Formula	Space group	System	Theory	Remark	Result
adsorbed CoH(PF$_3$)$_4$ on Si-terminated CoSi$_2$(111) carrying 6.1 pre-adsorbed Co per nm²	-	periodic surface cell of 1.49 square nanometres	rev-vdW-DF2	an adsorbed state may be short-lived	shortest bond from adsorbate H to surface Co 1.69 Å; longest Co-P bond length within the adsorbate 2.09 Å; longest F-P bond length within the adsorbate 1.60 Å; Co-H bond length within the adsorbate 1.65 Å
AlN	-	complex of a C atom occupying a N lattice site and a Ti atom occupying an Al lattice site, charge -1, spin 1/2, about Cs symmetry, nucleus: N with 3 Al at 1.85 to 1.86 Å and 1 Ti at 2.10 Å, 2.1 Å from the atom with the most spin	HSE06	-	isotropic ¹⁴N hyperfine coupling a -3.31 MHz; axial ¹⁴N hyperfine coupling b (A∥ = a + 2b) 1.43 MHz; quadrupole coupling eQVzz/h of ¹⁴N 0.37 MHz; field-gradient asymmetry η 0.66; net spin on the atom (in its Voronoi cell) 0.037 electrons; net s spin on the atom (in its PAW sphere) -0.001 electrons
isolated In atom on suspended defect-free single-layer h-BN, strained 2% biaxially in tension	-	at its landing site	r²SCAN+rVV10	this method missed its lab check	distance from the sheet's mid-plane 2.96 Å
HfZrO$_4$	P2$_1$, no. 4	Sc atom occupying a Zr lattice site, ordered compound, μ$_i$ set to the pure elements	rev-vdW-DF2 with HSE06 band edges	not checked against measurements	formation energy with Fermi level in mid gap 0.53 eV; most stable charge with Fermi level in mid gap -1 e
a free-standing (101) film of 8 cation layers cut from polar orthorhombic (Pca21) ZrO2	-	polar axis c, 1×2 cell, with 1 × (F⁻ added on the positive face and O replaced by F on the negative face) per 74 Å² cell	r²SCAN+rVV10	not checked against measurements; the bare film is only metastable	change in ionisation energy from the bare film (from the bulk band edge, mean of both faces) 0.66 eV
β-Si$_3$N$_4$(0001) (NH$_2$: 6.0 nm⁻², NH: 6.0 nm⁻²)	-	band of the wag of NH2 bonded to Hf and Si (mixed with the Si-N stretch of NH2 bonded to Hf and Si; the 2nd highest in wavenumber of 3 such; one mode per cell) at the reacting site after the step N-HfCl3* + N2H4 → N-HfCl2(NHNH2)* + HCl (earlier: HfCl4 binds at N-H and loses Cl as HCl), slab model with a cell area of 1.5 nm²	r²SCAN+rVV10	not checked against measurements; the product may have lower forms	infrared intensity (per cell, field normal to the surface) 8.0 km/mol
the gas-phase protolysis IrF6 + PH3 → Ir(PH2)F5 + HF	-	-	ωB97M-V//ωB97X-D3(BJ)	-	Eckart tunneling factor at the highest transition state (100 °C, quartet path) 1; Eckart tunneling factor at the highest transition state (200 °C, quartet path) 1; Eckart tunneling factor at the highest transition state (300 °C, quartet path) 1; Eckart tunneling factor at the highest transition state (400 °C, quartet path) 1
Ta2Si	I4/mcm	free-standing 0.85 nm diameter [001] nanowire, 18 atoms per repeat, as Ta12Si6, 300 K, current along the wire	RPBE on rescaled r²SCAN geometries	not checked against measurements; functionals differ widely on its moments	ballistic conductance (Fermi level shifted by -0.2 eV) 3.09 G₀; ballistic conductance (Fermi level shifted by -0.1 eV) 2.73 G₀; ballistic conductance (Fermi level shifted by +0.1 eV) 2.41 G₀; ballistic conductance (Fermi level shifted by +0.2 eV) 2.62 G₀
amorphous In-Ga-O with In:Ga = 1:2	-	Ga atom (bonded to 5 O; 3.04 Å from the defect) at interstitial H (charge -1; as H on metal; nearest metals Ga at 1.7 Å, In at 1.9 Å, Ga at 3.0 Å, Ga at 3.3 Å and In at 3.3 Å)	LAK on r²SCAN geometries	such values missed their lab check; a learned potential made the glass; usually not the lowest form at this charge	quadrupole coupling C_Q of ⁷¹Ga 15.6 MHz
added chlorine atom in amorphous Ru$_{80}$P$_{20}$	-	single cell, lowest-energy configuration, local environment Ru (2.34, 2.37, 2.40, 2.54, 2.62, 2.98 Å)	r²SCAN	a most stable site has a host atom moved to another place, and a lower one may have been missed; a learned potential made the glass	vibrational frequency of Cl in the fixed host (lowest of three modes) 184 cm⁻¹; vibrational frequency of Cl in the fixed host (middle of three modes) 261 cm⁻¹; vibrational frequency of Cl in the fixed host (highest of three modes) 298 cm⁻¹
crystalline GaF$_3$	R-3c	etch reaction GaF3(s) + 3 iPrOH(g) → Ga(OiPr)3(g) + 3 HF(g)	r²SCAN+rVV10	-	overall reaction energy per atom removed 3.59 eV
the reaction IrCl(CO)3* → IrCl(CO)2* + CO* on Al/Ir-terminated IrAl(110) precovered with 2.0 CH3CH(CH2)CH3 per nm²	-	1.02 nm² cell	rev-vdW-DF2	this method missed its lab check on clean surfaces' barriers; a bond is so stretched that an adsorbate may be little more than its pieces; an adsorbed state may be short-lived; it may split as it lands; further bonds break past the saddle	activation barrier from the adsorbed reactant 0.40 eV
Ru	Fm$\bar{3}$m, no. 225	biaxial tension, ε$_{xx}$ = ε$_{yy}$, σ$_{zz}$ = 0, z ⊥ (111)	r²SCAN	run without spin, though a magnetic state lies lower at the highest stress; past the first instability in r2SCAN	distance between the Ru-Ru neighbours that the load stretches most (at 15% biaxial strain) 3.078 Å; distance between the Ru-Ru neighbours that the load stretches most (at 16% biaxial strain) 3.104 Å
MgO	-	Ga atom occupying a Mg lattice site, charge 0, spin 1/2, about Oh symmetry, nucleus: Ga with 6 O at 2.16 to 2.19 Å, part of the defect and with the most spin	HSE06	this charge is never the stable one; the isotropic part lacks core polarization	isotropic ⁶⁹Ga hyperfine coupling a 8206 MHz; axial ⁶⁹Ga hyperfine coupling b (A∥ = a + 2b) 0.00 MHz
NiSi	Pnma, no. 62	randomly distributed substitutional Cl on Si sites, 3.1 defects per 100 lattice sites, i.e. 6% of the Si sublattice	r²SCAN on PBEsol geometries	-	rough share of the projected density of states at the Fermi level (on Ni) 80 %; rough share of the projected density of states at the Fermi level (on Si) 17 %; rough share of the projected density of states at the Fermi level (on Cl) 3 %
rearranged form of fluorinated α-Al2O3(1-102), with terminal F and bridging F, after adsorbing 3.3 HF per nm²	-	in-plane supercell area: 1.22 nm2	r²SCAN+rVV10	a rebuilt layer, which a real surface needn't reach; from a provisional projection	mean ICOHP of the intact back bonds to F, O before the modification (lifted surface Al bonded to 1 F of the added atoms) -5.23 eV; mean ICOHP of the intact back bonds to F, O after the modification (lifted surface Al bonded to 1 F of the added atoms) -5.08 eV